CaRhAl4 [Pmma] | r²SCAN | 4d orbital population per Rh atom (occupied states): 8.6 | DOS-weighted average of E − E_F over occupied Rh 4d states: -3.26 eV | 3p orbital population per Al atom (occupied states): 2.3 | DOS-weighted average of E − E_F over occupied Al 3p states: -3.12 eV